Calculated properties

formula; space group; case; functional; result
Ru2IrNiAl4; Pmm2; -; DFT-PBEsol; DOS within ~0.4 eV of EF 0.312 states/eV per atom
Sr3Nb2O7; I4/mmm; vanadium substitutional on Nb, substitution level 1/4; DFT-PBEsol; "DOS within ~0.4 eV of EF 0.238 states/eV per atom; degree of spin polarisation around EF 6.06 %; net spin magnetisation per cell 1.83 Bohr magnetons; largest local magnetic moment (spin contribution) 1.272 Bohr magnetons"
BaPbOsO6; P312; neutral native Ba interstitial (Ba_i), 27-atom cell, chemical potentials of the pure elements; SevenNet-0 (machine-learned potential); energy of formation -3.84 eV
Ag2CuIn4; C2/m; (110) facet, 4.1 Å thick film; HSE12s; calculated band-gap energy 0.00 eV